SevenNet-0 (machine-learned potential) gives MgCd2In2SiO8 (space group Cm) (remark: doubtful: the cell and its end members may not have kept one structure) an alloy formation enthalpy from the Cm parent compounds Cd$_{3}$In$_{2}$SiO$_{8}$ and Mg$_{3}$In$_{2}$SiO$_{8}$ of 5.307 meV/atom.